Computed values

[PBEsol on r2SCAN geometries] MoP (P-6m2), dissolved Bi, rich limits set by the pure elements or spontaneous vacancies, ignoring other compounds (remark: the same calculation in r2SCAN missed its lab check): equilibrium activation energy Q for diffusion via P vacancies in the Mo-rich limit, measured from its lowest-energy site = 4.08 eV, equilibrium E_a for P-vacancy-assisted diffusion from the ground-state site, P-rich = 5.79 eV